Calculated properties

Task: estimate the r²SCAN+rVV10 result for the 1L Bi2Te3/Sc (10-10) interface (remark: the sheet didn't stay whole).
Answer: energy per unit area to separate the interface into unrelaxed slabs 4.371 J m-2, interface distance d 1.442 Å, WF of the contact 3.652 eV and vacuum level change (sheet-covered minus bare surface) 1.011 eV

Task: estimate the r²SCAN+rVV10 result for the 1L SnSe/Sb (0001) interface.
Answer: energy per unit area to separate the interface into unrelaxed slabs 0.364 J m-2, interface distance d 3.193 Å, WF of the contact 4.161 eV and vacuum level change (sheet-covered minus bare surface) -0.011 eV

Q: What does r²SCAN+rVV10 give for the 1L HfS2/Ti (0001) interface (remark: the sheet didn't stay whole)?
A: The energy per unit area to separate the interface into unrelaxed slabs is 3.522 J m-2, the interface distance d is 1.814 Å, the WF of the contact is 4.705 eV and the vacuum level change (sheet-covered minus bare surface) is 0.234 eV.

Q: What does r²SCAN+rVV10 give for the 1L BiOCl/Mo (111) interface (remark: the sheet didn't stay whole)?
A: The energy per unit area to separate the interface into unrelaxed slabs is 0.803 J m-2, the interface distance d is 2.333 Å, the WF of the contact is 4.078 eV and the vacuum level change (sheet-covered minus bare surface) is 0.018 eV.

Q: What does r²SCAN+rVV10 give for the 1L PtS2/Ag (100) interface?
A: The energy per unit area to separate the interface into unrelaxed slabs is 0.882 J m-2, the interface distance d is 2.432 Å, the WF of the contact is 4.343 eV and the vacuum level change (sheet-covered minus bare surface) is 0.706 eV.

Task: estimate the r²SCAN+rVV10 result for the 1L MoSi2N4/Ti (0001) interface.
Answer: energy per unit area to separate the interface into unrelaxed slabs 1.317 J m-2, interface distance d 2.24 Å, WF of the contact 4.680 eV and vacuum level change (sheet-covered minus bare surface) -0.990 eV

Task: estimate the r²SCAN+rVV10 result for monolayer antimonene on Mg(0001).
Answer: energy per unit area to separate the interface into unrelaxed slabs 0.469 J m-2, interface distance d 2.794 Å, WF of the contact 3.926 eV and vacuum level change (sheet-covered minus bare surface) 0.232 eV

Q: What does r²SCAN+rVV10 give for the 1L PtSe2/Sn (101) interface?
A: The energy per unit area to separate the interface into unrelaxed slabs is 0.505 J m-2, the interface distance d is 2.74 Å, the WF of the contact is 4.300 eV and the vacuum level change (sheet-covered minus bare surface) is 0.524 eV.